DFT results

HSE06 gives rhombohedral Nb3Ta2Mo2 in R-3m a single-crystal elastic constant C33 of 324.8 GPa, a single-crystal elastic constant C44 of 74.67 GPa, a νH of 0.415, a speed of sound (longitudinal, polycrystalline) of 4.777 km s⁻¹, an aggregate shear-wave velocity VS of 1.823 km s⁻¹ and a Debye temperature derived from elastic moduli of 239.0 K. r2SCAN gives Mo3Al4 in I4/mmm (on the lattice of Fe3Al4) a single-crystal elastic constant C33 of 448.5 GPa, a single-crystal elastic constant C44 of 174.1 GPa and a νH of 0.340. PBEsol predicts that trigonal Sc3Ni2Cu in P-3m1 has a single-crystal elastic constant C33 of 180.2 GPa, a single-crystal elastic constant C44 of 43.50 GPa, a νH of 0.321, a speed of sound (longitudinal, polycrystalline) of 5.564 km s⁻¹, an aggregate shear-wave velocity VS of 2.860 km s⁻¹ and a Debye temperature derived from elastic moduli of 381.2 K. r2SCAN predicts that Ti4PbSiN2 in P-6m2 has a single-crystal elastic constant C33 of 275.9 GPa, a single-crystal elastic constant C44 of 94.98 GPa, a νH of 0.282, a speed of sound (longitudinal, polycrystalline) of 6.210 km s⁻¹, an aggregate shear-wave velocity VS of 3.423 km s⁻¹ and a Debye temperature derived from elastic moduli of 474.5 K.